{"formula": "zinc-blende GaAs", "case": "Zr–vacancy pair moving on the Ga sublattice, path: the lowest for long-range travel, charge -2", "xc": "r²SCAN", "remark": "a rival form or path lies close; this method missed its lab check", "migration volume (positive if pressure raises the barrier) [Å³]": 8.6, "slope of the migration barrier with tensile biaxial strain in the (001) plane (minimum over orientations) [meV/%]": -89, "slope of the migration barrier with tensile biaxial strain in the (001) plane (maximum over orientations) [meV/%]": 4, "slope of the migration barrier with tensile strain under uniaxial stress along [110] (minimum over orientations) [meV/%]": -57, "slope of the migration barrier with tensile strain under uniaxial stress along [110] (maximum over orientations) [meV/%]": 28}
{"formula": "C", "sg": "Fd-3m", "case": "Li migration by the interstitial mechanism, path: the lowest for long-range travel, charge +1", "xc": "HSE06", "remark": "the same calculation in r2SCAN missed its lab check", "migration volume (positive if pressure raises the barrier) [Å³]": 1.2, "slope of the migration barrier with tensile biaxial strain in the (001) plane [meV/%]": -63, "slope of the migration barrier with tensile strain under uniaxial stress along [110] (minimum over orientations) [meV/%]": -94, "slope of the migration barrier with tensile strain under uniaxial stress along [110] (maximum over orientations) [meV/%]": 32}